Simulation summary

transition-state theory with Eckart tunneling on r2SCAN-D4//ωB97X-D3(BJ) gives the formation of atomic Cu and SiCl4 from CuCl and SiCl3 by gas-phase abstraction (remark: not checked against measurements; in ωB97M-V at 300 °C it's limited by collisions, so only an upper bound; overstated, as the saddle lies below the reactants) a log10 of the rate constant in cm³ molecule⁻¹ s⁻¹ (100 °C, high-pressure limit) of -9.5, a log10 of the rate constant in cm³ molecule⁻¹ s⁻¹ (200 °C, high-pressure limit) of -9.5, a log10 of the rate constant in cm³ molecule⁻¹ s⁻¹ (300 °C, high-pressure limit) of -9.4 and a log10 of the rate constant in cm³ molecule⁻¹ s⁻¹ (400 °C, high-pressure limit) of -9.4. transition-state theory with Eckart tunneling on PW6B95-D3(BJ)//ωB97X-D3(BJ) gives Co(acac)2 + AlH3 → CoH(acac) + AlH2(acac) (ligand exchange, gas phase) (acac: acetylacetonate) (remark: not checked against measurements; in ωB97M-V at 300 °C it's limited by collisions, so only an upper bound; one step's saddle wasn't found in DFT; overstated, as the saddle lies below the reactants) a log10 of the rate constant in cm³ molecule⁻¹ s⁻¹ (100 °C, high-pressure limit) of -9.4, a log10 of the rate constant in cm³ molecule⁻¹ s⁻¹ (200 °C, high-pressure limit) of -9.3, a log10 of the rate constant in cm³ molecule⁻¹ s⁻¹ (300 °C, high-pressure limit) of -9.3 and a log10 of the rate constant in cm³ molecule⁻¹ s⁻¹ (400 °C, high-pressure limit) of -9.2. transition-state theory with Eckart tunneling on ωB97M-V//ωB97X-D3(BJ) (ωB97X-V for some structures) gives the gas-phase reaction MoOF4 + SiF(OSiH3)3 → Mo(OSi(OSiH3)3)F5 (second reactant: a molecular model of a fluoride; surface modeled: silica) (remark: not checked against measurements) a log10 of the rate constant in cm³ molecule⁻¹ s⁻¹ (100 °C, high-pressure limit) of -33.1, a log10 of the rate constant in cm³ molecule⁻¹ s⁻¹ (200 °C, high-pressure limit) of -29.4, a log10 of the rate constant in cm³ molecule⁻¹ s⁻¹ (300 °C, high-pressure limit) of -27.0 and a log10 of the rate constant in cm³ molecule⁻¹ s⁻¹ (400 °C, high-pressure limit) of -25.3. transition-state theory with Eckart tunneling on r2SCAN-D4//ωB97X-D3(BJ) predicts that SiBr4 + HCl → SiBr3Cl + HBr (gas-phase protonolysis) (remark: the same calculation in ωB97M-V missed its lab check on rates) has a log10 of the rate constant in cm³ molecule⁻¹ s⁻¹ (100 °C, high-pressure limit) of -33.7, a log10 of the rate constant in cm³ molecule⁻¹ s⁻¹ (200 °C, high-pressure limit) of -29.2, a log10 of the rate constant in cm³ molecule⁻¹ s⁻¹ (300 °C, high-pressure limit) of -26.2 and a log10 of the rate constant in cm³ molecule⁻¹ s⁻¹ (400 °C, high-pressure limit) of -24.1. transition-state theory with Eckart tunneling on PBE0-D3(BJ)//ωB97X-D3(BJ) gives WF6 + HI → WF5I + HF (gas-phase protonolysis) (remark: the same calculation in ωB97M-V missed its lab check on rates; part of the path wasn't followed, so the barrier may be higher) a log10 of the rate constant in cm³ molecule⁻¹ s⁻¹ (100 °C, high-pressure limit) of -29.2, a log10 of the rate constant in cm³ molecule⁻¹ s⁻¹ (200 °C, high-pressure limit) of -25.7, a log10 of the rate constant in cm³ molecule⁻¹ s⁻¹ (300 °C, high-pressure limit) of -23.4 and a log10 of the rate constant in cm³ molecule⁻¹ s⁻¹ (400 °C, high-pressure limit) of -21.7. transition-state theory with Eckart tunneling on PBE0-D3(BJ)//ωB97X-D3(BJ) (ωB97X-V for some structures) gives the vapor-phase conversion of WOF4 and Zn(C2H5)2 into WO(C2H5)F3 and Zn(C2H5)F by exchange of ligands (remark: not checked against measurements) a log10 of the rate constant in cm³ molecule⁻¹ s⁻¹ (100 °C, high-pressure limit) of -18.8, a log10 of the rate constant in cm³ molecule⁻¹ s⁻¹ (200 °C, high-pressure limit) of -18.1, a log10 of the rate constant in cm³ molecule⁻¹ s⁻¹ (300 °C, high-pressure limit) of -17.6 and a log10 of the rate constant in cm³ molecule⁻¹ s⁻¹ (400 °C, high-pressure limit) of -17.3. transition-state theory with Eckart tunneling on CCSD(T)//ωB97X-D3(BJ) gives the gas-phase oxidative addition RhCl(PF3)2 + NH3 → RhH(NH2)Cl(PF3)2 (remark: the same calculation in ωB97M-V missed its lab check on rates; may be far slower at low pressure; the pair may be trapped as a complex; its basis overbinds saddles with such heavy atoms, so the barrier is probably too low) a log10 of the rate constant in cm³ molecule⁻¹ s⁻¹ (100 °C, high-pressure limit) of -20.3, a log10 of the rate constant in cm³ molecule⁻¹ s⁻¹ (200 °C, high-pressure limit) of -18.9, a log10 of the rate constant in cm³ molecule⁻¹ s⁻¹ (300 °C, high-pressure limit) of -18.0 and a log10 of the rate constant in cm³ molecule⁻¹ s⁻¹ (400 °C, high-pressure limit) of -17.3. transition-state theory with Eckart tunneling on PBE0-D3(BJ)//ωB97X-D3(BJ) predicts that the gas-phase reaction Ti(N(CH3)2)4 + Si(OH)(NH2)3 → Ti(OSi(NH2)3)(N(CH3)2)3 + HN(CH3)2 (second reactant: a molecular model of a silanol on nitride; surface modeled: silicon nitride) (remark: not checked against measurements; overstated, as the saddle lies below the reactants) has a log10 of the rate constant in cm³ molecule⁻¹ s⁻¹ (100 °C, high-pressure limit) of -14.5, a log10 of the rate constant in cm³ molecule⁻¹ s⁻¹ (200 °C, high-pressure limit) of -15.0, a log10 of the rate constant in cm³ molecule⁻¹ s⁻¹ (300 °C, high-pressure limit) of -15.3 and a log10 of the rate constant in cm³ molecule⁻¹ s⁻¹ (400 °C, high-pressure limit) of -15.5.